DFT (PBEsol) run on SnTiSi2O8 (Pmmm) finished: electron band mass = 0.82 m₀
rigid-ion Morse (force field) run on TiMg2GeO6 (R3), +0.5% [0001] uniaxial strain finished: mean atomic volume = 10.3 Å^3/atom
PET-OMAD-S (machine-learned potential) run on LuNbO4 (lutetium niobate) (P-4m2) finished: mean atomic volume = 11.1 Å^3/atom
DFT (PBEsol) run on Ga4Cu4NiPt (P4mm) finished: mean atomic volume = 13.1 Å^3/atom